First-principles data

triclinic As2SO [P-1] by SCAN+rVV10 (remark: doubtful: the cell and its end members may not have kept one structure) -> enthalpy of mixing ΔH_mix from the C2/m end members AsS and AsO 31.53 meV per atom